DFT results

free, non-ionized silver atom, unrestricted Kohn–Sham, lowest solution located; scalar-relativistic r²SCAN; net number of unpaired spins: 1; highest occupied orbital energy: -4.94 eV
Pd_4 on Ru(0001)-(2×2)-O (0.25 ML, hcp sites), lowest-lying isomer found, unreacted with the support; RPBE (remark: the same calculation in r2SCAN+rVV10 missed its lab check; a larger cell may hold a lower, longer shape; rests on an intact structure that is metastable against reacting with the surface; this method wrongly makes the bulk metal magnetic); formation energy per atom relative to the bulk metal: 0.41 eV
Ag in Fm-3m, free-standing 4.98 nm thick (111) film, 21 atomic layers; PBEsol + non-self-consistent spin-orbit coupling on rescaled r²SCAN geometries; DOS at EF: 0.269 states/(eV atom)
dissociation step *SiBr2CH3 → *CH3 + *SiBr2 on the (110) facet of Mo; rev-vdW-DF2 (remark: not checked against measurements); reaction energy relative to isolated adsorbed species, without coadsorbate interactions: -1.45 eV